DFT results

When Ag1 Cu3 Pt4 Sb8 (P-3m1, trigonal) is calculated with r2SCAN, the heat of formation is -0.3 eV/atom.